Task: estimate the SevenNet-l3i5 (machine-learned potential) result for Co$_7$RuNi$_2$ [P3m1, trigonal] (remark: without LO-TO splitting).
Answer: top zone-centre optical mode 312 cm-1

Task: estimate the PET-OMat-S (machine-learned potential) result for Mo5Ag2 [C2/m] (remark: without LO-TO splitting).
Answer: top zone-centre optical mode 222 cm-1

Task: estimate the PET-OMat-S+D3(BJ) (machine-learned potential) result for ZnHg$_3$TeSe$_3$ [Cm, monoclinic] (remark: without LO-TO splitting).
Answer: top zone-centre optical mode 192 cm-1

Q: What does MACE-MPA-0 (machine-learned potential) give for Ti$_2$Nb$_5$ [C2/m, monoclinic] (remark: without LO-TO splitting)?
A: The top zone-centre optical mode is 184 cm-1.

Q: What does HSE06+D3(BJ) give for CS$_{14}$ [R-3m, rhombohedral] (under an applied pressure of 1.5 GPa) (remark: without LO-TO splitting)?
A: The top zone-centre optical mode is 1562 cm-1.

Task: estimate the GGA-PBEsol result for Co2NiPtAl4 [Pmm2] (remark: without LO-TO splitting).
Answer: top zone-centre optical mode 372 cm-1

Q: What does GFN1-xTB (tight binding) give for Al5PAs4 [Imm2] (remark: without LO-TO splitting)?
A: The top zone-centre optical mode is 414 cm-1.

Q: What does rVV10 give for perfluoropentacene [C2/m, monoclinic] (under an applied pressure of 4 GPa) (remark: without LO-TO splitting)?
A: The top zone-centre optical mode is 2259 cm-1.

Task: estimate the GGA-PBEsol result for boron subarsenide (B$_6$As) (shear strain of +0.75% between the [0001] and [11-20] directions) (remark: without LO-TO splitting).
Answer: top zone-centre optical mode 1023 cm-1

Q: What does HSE06 give for Hf$_3$Ga$_3$Al$_2$ [Pmmm, orthorhombic] (remark: without LO-TO splitting)?
A: The top zone-centre optical mode is 305 cm-1.

Task: estimate the PET-OMat-S (machine-learned potential) result for FeRu6Sb [P4/mmm] (remark: without LO-TO splitting).
Answer: top zone-centre optical mode 222 cm-1

Task: estimate the MACE-MPA-0 (machine-learned potential) result for Zr$_3$Mn$_2$Pd [P4/mmm, tetragonal] (remark: without LO-TO splitting).
Answer: top zone-centre optical mode 193 cm-1

Task: estimate the SevenNet-l3i5 (machine-learned potential) result for NiTa$_2$Ge$_2$ [C2/m, monoclinic] (remark: without LO-TO splitting).
Answer: top zone-centre optical mode 309 cm-1

Q: What does PET-OMat-S (machine-learned potential) give for CoNi$_3$Cu$_2$ [P-3m1, trigonal] (remark: without LO-TO splitting)?
A: The top zone-centre optical mode is 278 cm-1.

Q: What does PET-OMat-S (machine-learned potential) give for MgZnPb [P63/mmc] (remark: without LO-TO splitting)?
A: The top zone-centre optical mode is 237 cm-1.

Q: What does rVV10 give for C$_5$H$_{10}$CdN$_4$O$_4$S$_2$ [P2$_1$2$_1$2$_1$, orthorhombic] (remark: without LO-TO splitting)?
A: The top zone-centre optical mode is 3441 cm-1.